Simulation summary

Cu2CdSiSe2S2 in Fmm2 by DFT (r2SCAN) -> highest LO frequency of the IR-active modes 489 cm^-1
2H-LaBr2 in P63/mmc by r2SCAN+rVV10 and HSE06 -> highest LO frequency of the IR-active modes 196 cm^-1
BaCdP2O7 (barium cadmium diphosphate) in P-1 by DFT (r2SCAN) -> highest LO frequency of the IR-active modes 1226 cm^-1
Ca2CrSbO6 in P21/c by r2SCAN+U and HSE06 -> highest LO frequency of the IR-active modes 766 cm^-1
CaCoF4 in I41/a by r2SCAN+U and HSE06 -> highest LO frequency of the IR-active modes 524 cm^-1
Li2SnF6 in P42/mnm by DFT (r2SCAN) -> highest LO frequency of the IR-active modes 632 cm^-1
Ba3In2O5F2 in I4/mmm by DFT (r2SCAN) -> highest LO frequency of the IR-active modes 705 cm^-1
YAG (yttrium aluminum garnet) by DFT (r2SCAN) -> highest LO frequency of the IR-active modes 856 cm^-1
CuZnGaSe3 in Cm by DFT (r2SCAN) -> highest LO frequency of the IR-active modes 278 cm^-1
SrScS2F in P4/mmm by DFT (r2SCAN) -> highest LO frequency of the IR-active modes 555 cm^-1
Ca2ZnO3 in Cmc21 by DFT (r2SCAN) -> highest LO frequency of the IR-active modes 610 cm^-1
KPb2(CO3)2F in P63/mmc by r2SCAN and r2SCAN+rVV10 -> highest LO frequency of the IR-active modes 1511 cm^-1
MgZnS2 in P3m1 by DFT (r2SCAN) -> highest LO frequency of the IR-active modes 416 cm^-1
CaSb2F12 in P-1 by r2SCAN and r2SCAN+rVV10 -> highest LO frequency of the IR-active modes 721 cm^-1
FeMo2S4 in C2/c by r2SCAN and HSE06 -> highest LO frequency of the IR-active modes 447 cm^-1
CaAgSeF in P4/nmm by DFT (r2SCAN) -> highest LO frequency of the IR-active modes 412 cm^-1